Q: What does PBEsol on HSE06 geometries give for a B–H defect pair (B<sub>Si</sub>–H<sub>i</sub>) in sinoite (disilicon dinitride oxide) (charge +1, spin 1/2, about C1 symmetry, nucleus: H with 1 N at 1.03 Å, part of the defect, 3.07 Å from the atom with the most spin)?
A: The isotropic ¹H hyperfine coupling a is 0.35 MHz, the axial ¹H hyperfine coupling b (A∥ = a + 2b) is 1.24 MHz and the net spin on the atom (in its Voronoi cell) is 0.000 electrons.

Q: What does HSE give for a H–N defect pair (H<sub>i</sub>–N<sub>i</sub>) in monoclinic hafnia (space group P2<sub>1</sub>/c, #14) (charge +1, spin 1/2, about C1 symmetry, nucleus: H with 1 N at 1.05 Å and 1 Hf at 2.48 Å, part of the defect, 1.05 Å from the atom with the most spin) (remark: this charge is never the stable one)?
A: The isotropic ¹H hyperfine coupling a is -45.4 MHz, the axial ¹H hyperfine coupling b (A∥ = a + 2b) is 24.3 MHz, the net spin on the atom (in its Voronoi cell) is 0.037 electrons, the net s spin on the atom (in its PAW sphere) is -0.011 electrons and the net p spin on the atom (in its PAW sphere) is 0.006 electrons.